Computed values

[r2SCAN with HSE06's shift] amorphous Se-Sb (44 at.% Sb, balance Se) (remark: a learned potential made the glass; this method failed a lab check: Tauc gap, between like materials): calculated optical band gap (Tauc) = 1.166 eV
[r2SCAN+rVV10] amorphous Ti-Ta-O (cation ratio Ti:Ta = 83:17) (remark: a learned potential made the glass; this method failed its lab check; its conductivities tend to be low): Allen–Feldman thermal conductivity κ_AF at T = 600 K = 1.29 W/m·K
[HSE06 hybrid DFT] amorphous HfO2, interstitial C (remark: this method missed its lab check; a learned potential made the glass): site-to-site standard deviation of the vertical transition level (-1 → 0) relative to the valence band maximum = 0.26 eV, site-to-site standard deviation of the vertical transition level (-1 → -2) relative to the valence band maximum = 0.44 eV, site-to-site standard deviation of the vertical transition level (-2 → -1) relative to the valence band maximum = 0.49 eV, site-to-site standard deviation of the vertical transition level (-3 → -2) relative to the valence band maximum = 0.44 eV, site-to-site standard deviation of the vertical transition level (-3 → -4) relative to the valence band maximum = 0.56 eV, site-to-site standard deviation of the vertical transition level (-4 → -3) relative to the valence band maximum = 0.44 eV
[r2SCAN meta-GGA] amorphous silicon yttrium aluminum germanium oxide (Si₀.₄₇Y₀.₂₁Al₀.₂Ge₀.₁₂O₁.₇₉₅) (remark: a learned potential made the glass): zero-frequency dielectric constant = 7.709